First-principles data

GeSi3 in R3m, no. 160, -1.2% biaxial strain in the (0001) plane by GGA-PBEsol -> strain energy 3.951 meV per atom, half-trace of the in-plane stress tensor (compression negative) -2.568 GPa
Mg3O4Zn in Pm-3m, no. 221, +1% uniaxial strain along [110], other dimensions held by GW (G0W0 from PBE) -> computed lowest direct bandgap 5.005 eV
Ge9Pb in Imm2, no. 44 by PET-OMat-S (machine-learned potential) -> min. optical phonon freq. at Γ (imag. as negative) 36.00 1/cm
C2GeSi3 in Imm2, no. 44, -2% biaxial strain in the (001) plane by r²SCAN -> unit-cell parameter a 3.174 angstrom, b 9.914 angstrom, length of lattice vector c 4.875 angstrom, ρ 3.917 g cm⁻³, avg. NN distance r_NN 1.975 angstrom, smallest first-neighbour distance of silicon 1.908 angstrom
AlO3Sc in R3c, no. 161 by GGA-PBEsol -> Debye temperature (elastic) 779.8 K
CdO2Zn in Cm, no. 8, -2% biaxial strain in the (001) plane by GGA-PBE -> cell volume per atom 14.3 Å3/atom
C6PbSi5 in P3m1, no. 156 by GFN1-xTB (tight binding) (remark: without LO-TO splitting) -> highest Γ-point phonon frequency 882 1/cm
Mo2CoNiSi2 in R-3m by r²SCAN -> density of states within about 0.2 eV of the Fermi energy 0.452 states/eV per atom, spin polarization P close to the Fermi level 28.59 %, largest atomic spin magnetic moment 1.456 μ_B
CdI2-type I2Mg, +0.8% biaxial strain in the (0001) plane by r2SCAN+D3(BJ) (remark: without LO-TO splitting) -> highest Γ-point phonon frequency 259 1/cm
Mo3S8Ta in Imm2, no. 44, -1.5% biaxial strain in the (010) plane by rev-vdW-DF2 -> cell volume per atom 17.7 Å3/atom
As2In6P3Sb in P-4m2, no. 115, -1.2% uniaxial strain along [110] by GGA-PBEsol -> average transverse strain 0.443 %
Sr3VSnO7 in I4mm by r²SCAN -> net magnetization 0.00 Bohr magnetons per atom